DFT results

amorphous-phase Na2Si2O5, reaction Na-O + H2O → Na-OH + H-O of one molecule with one Na-O bond, at one 2.23 Å bond picked as typical, with the attacked Na bonded to 5 O, and the leaving O to 1 Si and 3 Na at angles of 97°, 97° and 134° to the bond, in the product by r²SCAN+rVV10 (remark: a learned potential made the glass; other bonds change too; the attacked bond doesn't fully break) -> net atomic charge on the attacked Na (Bader) 0.87 e, Bader charge of the leaving oxygen -1.46 e, Bader charge of the oxygen from the molecule -1.39 e, atoms-in-molecules (AIM) net charge of the transferred hydrogen 0.64 e
Ca-doped BaZrO3 perovskite (6 Ca replacing Ba per 8 f.u.), one quasirandom cell at its zero-stress lattice parameters, P42mc space group, pseudocubic axes ordered a ≤ b ≤ c by DFT (PBEsol) (remark: not checked against measurements) -> lattice parameter a 4.043 angstrom, unit-cell edge length b 4.050 angstrom, cell parameter along the c axis 4.050 angstrom, unit-cell volume per formula unit (V/Z) 66.31 Å³
α-cristobalite SiO2(101) with 4.9 single silanols per nm², etch step (*NH)2(*O)SiF + H2O(g) → (*NH)(*O)SiF(OH) + *NH2 (H2O breaking the Si-N back bond; NH in place of two of the site's O neighbours), 1.63 nm² cell by HSE06-D3(BJ)//r²SCAN+rVV10 (remark: r2SCAN+rVV10 missed its lab check on barriers) -> barrier height measured from the adsorbed state 1.47 eV, ETS − E_separated reactants 0.83 eV, energy barrier of the back reaction from an intermediate 0.89 eV
one F atom filling a monovacancy 2.2 Å beneath the Nb(110) surface, off-site relaxation of F by r²SCAN+rVV10 on rescaled rev-vdW-DF2 geometries (remark: the same calculation in rev-vdW-DF2 missed its lab check on pure metals) -> reaction energy for substituting F for Nb, consuming HF(g) and yielding ½ H2(g) and Nb(s) 1.79 eV, segregation energy relative to the equivalent site 4.6 Å below the surface (negative if this site is favored) 0.19 eV
V_O with 2 added H near the a-Al2O3/a-In3GaZn2O8 interface, at a depth of 0.4 Å in amorphous Al2O3 from interface 2 by HSE06 hybrid DFT (remark: one site in one model; the passivant doesn't stay bonded at the defect; the defect moves or rebonds away from this site; its depth differs with its charge) -> spin-only total magnetic moment of the supercell, charge state +4 0.00 μ_B
RuAl(110) slab with Al/Ru termination and an adsorbed layer of Al atoms, 1.01 nm² surface supercell by r²SCAN+rVV10//rev-vdW-DF2 (remark: not checked against measurements; the slab's lower magnetic state isn't used) -> mean energy of formation per adsorbate from Al(s) at 1.0 per nm² -0.86 eV, mean energy of formation per adsorbate from Al(s) at 3.9 per nm² -0.94 eV, mean energy of formation per adsorbate from Al(s) at 5.9 per nm² -0.96 eV, mean energy of formation per adsorbate from Al(s) at 7.9 per nm² -1.00 eV, mean energy of formation per adsorbate from Al(s) at 8.9 per nm² -0.94 eV, mean energy of formation per adsorbate from Al(s) at 9.9 per nm² -0.90 eV
reaction H2* + Br* → HBr* + H* on Si-terminated hexagonal MoSi2(10-11) by r²SCAN+rVV10//rev-vdW-DF2 (remark: not checked against measurements; the surface itself rearranges) -> ΔE of reaction with adsorbates at infinite separation 0.79 eV
wurtzite GaN containing 16.7 at.% gadolinium relative to total cations, (0001) film, +2% epitaxial strain, one Ga40Gd8N48 SQS supercell by DFT (PBEsol) (remark: not checked against measurements) -> piezoelectric coupling coefficient kt^2 7.8 %
gas-phase reaction FeCpEt(CO)2 → FeCp(CO)2 + Et by a collision-limit estimate on ωB97M(2)//PBE0-D3(BJ) (remark: not checked against measurements; far from the other functionals) -> log10 of the upper limit to the high-pressure-limit rate constant (s⁻¹) at 200 °C -5.7, log10 of the upper limit to the high-pressure-limit rate constant (s⁻¹) at 300 °C -1.2, log10 of the upper limit to the high-pressure-limit rate constant (s⁻¹) at 400 °C 2.0
polar Pca2₁ phase of Hf0.5Zr0.5O2 with 6.25 cat.% Ti, (111) film, -3% biaxial strain, Hf15Zr15Ti2O64 SQS cell, homogeneous polarization switching via the tetragonal phase by r2SCAN meta-GGA (remark: the same calculation in r2SCAN+rVV10 missed its lab check; real films switch at far lower fields) -> theoretical intrinsic coercivity from the steepest slope of the polarization-reversal path, forward 10.6 MV/cm, Ec,int from the path's maximum slope, backward direction 10.5 MV/cm
isolated Ru adatom on Cu(100) covered with 0.25 ML of O by RPBE (remark: not checked against measurements; a lower site may have been missed; the adatom is metastable, as it's lower once it enters or rearranges the surface; it may sink or react before it hops; functionals disagree on its spin; the added element's arrangement is assumed) -> hopping barrier along the easiest diffusion direction 0.657 eV
gaseous CoCl(OH), name: chloro(hydroxo)cobalt by ωB97M-V//ωB97X-D3(BJ) -> Co 3d weight in the hole orbital created by vertical ionization 71 %, Co 4s weight in the hole orbital created by vertical ionization 20 %, Cl 3p weight in the hole orbital created by vertical ionization 6 %, root-mean-square (RMS) radius of the orbital from which the electron is removed in vertical ionization 1.1 angstrom